crystal  symmetry  case  theory  result
GaCuAsCl  -  2D sheet  DFT-LDA  electronic density of states near the Fermi level (within about 0.2 eV) 0.547 states/eV per atom
LaMg4Ca  F-43m, #216  -  DFT (PBE)  E_form -0.1 eV/atom